DFT results

intermetallic YbGa4 (C2/m, #12) | DFT (r2SCAN) | average interband ε₂ between 800 and 2500 nm: 53
intermetallic TiWTc (Cmcm, #63) | DFT (r2SCAN) | average interband ε₂ between 800 and 2500 nm: 26
Hf5ZnSb3 (hafnium zinc antimonide) (P63/mcm, #193) | DFT (r2SCAN) | average interband ε₂ between 800 and 2500 nm: 39
Sc6C2NS2 (C2/m) | DFT (r2SCAN) | average interband ε₂ between 800 and 2500 nm: 10
intermetallic La3Al2Sn4 (C2/m, #12) | DFT (r2SCAN) | average interband ε₂ between 800 and 2500 nm: 37
Sc3PdGa3Si2 (scandium palladium gallium silicide) (P-62m, #189) | DFT (r2SCAN) | average interband ε₂ between 800 and 2500 nm: 24
Sc2Ir5AlSi2 (scandium iridium aluminum silicide) (P4/mbm, #127) | DFT (r2SCAN) | average interband ε₂ between 800 and 2500 nm: 22
Ti4O3N (Pm-3m, #221) | DFT (r2SCAN) | average interband ε₂ between 800 and 2500 nm: 33
ScCuP2 (scandium copper phosphide) (P4/nmm, #129) | DFT (r2SCAN) | average interband ε₂ between 800 and 2500 nm: 19
intermetallic Rh2PdIn4 (I4/mmm, #139) | DFT (r2SCAN) | average interband ε₂ between 800 and 2500 nm: 19
intermetallic Hf4TaRu5 (P4/mmm, #123) | DFT (r2SCAN) | average interband ε₂ between 800 and 2500 nm: 31
Sc2SnSe (Pmmn) | DFT (r2SCAN) | average interband ε₂ between 800 and 2500 nm: 22
intermetallic Zr4Co3Al16 (P4/mmm, #123) | DFT (r2SCAN) | average interband ε₂ between 800 and 2500 nm: 36
intermetallic ZrNi2In5 (I4/mmm, #139) | DFT (r2SCAN) | average interband ε₂ between 800 and 2500 nm: 28
Mg2RuB6 (magnesium ruthenium boride) (Pbam, #55) | DFT (r2SCAN) | average interband ε₂ between 800 and 2500 nm: 15
AgPdO3 (Cmmm) | DFT (r2SCAN) | average interband ε₂ between 800 and 2500 nm: 10
intermetallic ZrAgSn (Pnma, #62) | DFT (r2SCAN) | average interband ε₂ between 800 and 2500 nm: 28
intermetallic NbRh6Pt2 (C2/m, #12) | DFT (r2SCAN) | average interband ε₂ between 800 and 2500 nm: 100
Li4Pr3Ge4 (Immm) | DFT (r2SCAN) | average interband ε₂ between 800 and 2500 nm: 16
NiPd2Zn3 (P-3m1) | DFT (r2SCAN) | average interband ε₂ between 800 and 2500 nm: 20
intermetallic Hf2Co2PdAl5 (P4/mbm, #127) | DFT (r2SCAN) | average interband ε₂ between 800 and 2500 nm: 43
intermetallic Nb2PtGa (Pmmm, #47) | DFT (r2SCAN) | average interband ε₂ between 800 and 2500 nm: 34
PtCu6Au5 (Immm) | DFT (r2SCAN) | average interband ε₂ between 800 and 2500 nm: 30
intermetallic Zr3Ag2Ga4 (C2/m, #12) | DFT (r2SCAN) | average interband ε₂ between 800 and 2500 nm: 27
MgHfPt2Al2 (P-3m1) | DFT (r2SCAN) | average interband ε₂ between 800 and 2500 nm: 28
CaYNi2Ge4 (calcium yttrium nickel germanide) (Amm2, #38) | DFT (r2SCAN) | average interband ε₂ between 800 and 2500 nm: 25
YSc3 (P63/mmc) | DFT (r2SCAN) | average interband ε₂ between 800 and 2500 nm: 26
Pt9Al2Sb (platinum aluminum antimonide) (P4/mmm, #123) | DFT (r2SCAN) | average interband ε₂ between 800 and 2500 nm: 26
Ca2NbPt4Ge3 (calcium niobium platinum germanide) (P-4m2, #115) | DFT (r2SCAN) | average interband ε₂ between 800 and 2500 nm: 27
Pd6AgGe (palladium silver germanide) (P4/mmm, #123) | DFT (r2SCAN) | average interband ε₂ between 800 and 2500 nm: 45
MoNiB2 (molybdenum nickel boride) (P21/m, #11) | DFT (r2SCAN) | average interband ε₂ between 800 and 2500 nm: 31
intermetallic PdPt3Ga4 (R3, #146) | DFT (r2SCAN) | average interband ε₂ between 800 and 2500 nm: 28